First-principles data

Within DFT-LDA, the (0 0 1) face of monoclinic ordered Hf0.5Ti0.5O2 (P2_1, no. 4) (t_film = 15.1 Å) (remark: doubtful: it includes the strain energy of another functional's geometry) is found to have a surface energy per unit area of 2.77 J m-2.
Within MACE-MPA-0 (machine-learned potential), the (0 1 0) face of petříčekite (CuSe2) (t_film = 12.5 Å) is found to have a surface energy per unit area of 0.10 J m-2.
The (11-20) face of ferroelectric LiNbO3 (t_film = 5.1 Å) was studied in DFT (PBEsol) (remark: doubtful: it includes the strain energy of another functional's geometry), where its surface energy per unit area equals 1.00 J m-2.
Within DFT (PBEsol), the (1 1 0) face of monoclinic GaNbO4 (C2/m, no. 12) (t_film = 7.2 Å) is found to have a surface energy per unit area of 0.63 J m-2.